Calculated properties

With r2SCAN+rVV10, we obtain for rhombohedral AsSb<sub>2</sub>Te<sub>4</sub> (space group R-3m, rhombohedral) a lowest optical phonon frequency at Γ (imaginary shown as negative) of 37.74 cm^-1.

With PBEsol, we obtain for trigonal GeSi<sub>5</sub> (space group P-3m1, trigonal) (uniaxially strained by +1% along [0001]) a lowest optical phonon frequency at Γ (imaginary shown as negative) of 54.56 cm^-1.

With SevenNet-l3i5 (machine-learned potential), we obtain for rhombohedral CaBi<sub>2</sub>SiO<sub>6</sub> (space group R3, rhombohedral) a lowest optical phonon frequency at Γ (imaginary shown as negative) of 78.49 cm^-1.

With PET-OMat-S (machine-learned potential), we obtain for CuCd2GaS4 (space group Pmn21) a lowest optical phonon frequency at Γ (imaginary shown as negative) of 45.03 cm^-1.

With PET-OMat-S (machine-learned potential), we obtain for Hf5MnRh4 (space group P4/mmm) a lowest optical phonon frequency at Γ (imaginary shown as negative) of 34.81 cm^-1.

With MACE-MPA-0 (machine-learned potential), we obtain for tetragonal Nb<sub>6</sub>MoPd (space group I4/mmm, tetragonal) a lowest optical phonon frequency at Γ (imaginary shown as negative) of 109.8 cm^-1.

With PBEsol, we obtain for orthorhombic ordered Mg<sub>0.25</sub>Hg<sub>0.75</sub>Se<sub>0.75</sub>Te<sub>0.25</sub> (space group Amm2, orthorhombic) a lowest optical phonon frequency at Γ (imaginary shown as negative) of 14.09 cm^-1.

With SevenNet-l3i5 (machine-learned potential), we obtain for monoclinic Sc<sub>3</sub>Au<sub>2</sub>Si<sub>4</sub> (space group C2/m, monoclinic) a lowest optical phonon frequency at Γ (imaginary shown as negative) of -27.83 cm^-1.

Calculations on cubic CaLaAuCu (space group F-43m, cubic) with r2SCAN yield a lowest optical phonon frequency at Γ (imaginary shown as negative) of 47.84 cm^-1.

With PET-MAD-S 1.6 (machine-learned potential), we obtain for orthorhombic CdSn<sub>3</sub>TeSe<sub>3</sub> (space group Amm2, orthorhombic) a lowest optical phonon frequency at Γ (imaginary shown as negative) of -44.21 cm^-1.

Calculations on tetragonal ZrTi<sub>2</sub>Mo (space group P4/mmm, tetragonal) with EAM (force field) (remark: doubtful: it relaxed to a cell whose proportions differ from the given one's by over 8%) yield a lowest optical phonon frequency at Γ (imaginary shown as negative) of 145.1 cm^-1.

Calculations on NaSnF2Cl (space group P21/m) with PET-MAD-S 1.6 (machine-learned potential) yield a lowest optical phonon frequency at Γ (imaginary shown as negative) of 34.57 cm^-1.

With MACE-MPA-0 (machine-learned potential), we obtain for LaGaOSe2 (space group P4/nmm) a lowest optical phonon frequency at Γ (imaginary shown as negative) of -133.8 cm^-1.

Calculations on cubic LuAgCuAl (space group F-43m, cubic) with PBEsol yield a lowest optical phonon frequency at Γ (imaginary shown as negative) of 104.8 cm^-1.

With MACE-MPA-0 (machine-learned potential), we obtain for orthorhombic FeBi<sub>3</sub>O<sub>7</sub> (space group C222<sub>1</sub>, orthorhombic) (remark: not the ground state) a lowest optical phonon frequency at Γ (imaginary shown as negative) of -167.6 cm^-1.

Calculations on Na4Li4HfTiO8 (space group P-1) with MACE-MPA-0 (machine-learned potential) yield a lowest optical phonon frequency at Γ (imaginary shown as negative) of -32.87 cm^-1.

Calculations on tetragonal FeRhAl<sub>2</sub> (space group P4/mmm, tetragonal) with PBEsol yield a lowest optical phonon frequency at Γ (imaginary shown as negative) of 177.9 cm^-1.

Calculations on orthorhombic Ca<sub>2</sub>SiSe<sub>4</sub> (space group Cmmm, orthorhombic) with SevenNet-l3i5 (machine-learned potential) yield a lowest optical phonon frequency at Γ (imaginary shown as negative) of -43.60 cm^-1.

Calculations on tetragonal ScHfAs (space group P4/nmm, tetragonal) with PET-OMAD-S (machine-learned potential) yield a lowest optical phonon frequency at Γ (imaginary shown as negative) of 116.7 cm^-1.

Calculations on monoclinic C<sub>8</sub>H<sub>6</sub>S<sub>2</sub> (space group P2<sub>1</sub>/c, monoclinic) (under +1.2% shear between [001] and [010]) with rVV10 yield a lowest optical phonon frequency at Γ (imaginary shown as negative) of 35.76 cm^-1.

Calculations on orthorhombic BaSBr (space group Immm, orthorhombic) with PBEsol yield a lowest optical phonon frequency at Γ (imaginary shown as negative) of 49.18 cm^-1.

With PET-OMat-S (machine-learned potential), we obtain for rhombohedral Hf<sub>3</sub>RuC<sub>2</sub>N<sub>2</sub> (space group R-3m, rhombohedral) a lowest optical phonon frequency at Γ (imaginary shown as negative) of 83.53 cm^-1.

Calculations on SnPb14Si (space group R3m) with PET-MAD-S 1.6 (machine-learned potential) yield a lowest optical phonon frequency at Γ (imaginary shown as negative) of 10.57 cm^-1.

Calculations on orthorhombic YTiNi (space group Pnma, orthorhombic) with PBEsol yield a lowest optical phonon frequency at Γ (imaginary shown as negative) of 79.77 cm^-1.